According to r²SCAN, orthorhombic GaTaO4 (Cmmm) (+1% uniaxial strain along [100]) has a strain energy per atom of 1.775 meV/atom and a uniaxial tensile stress (negative in compression) of 5.476 GPa.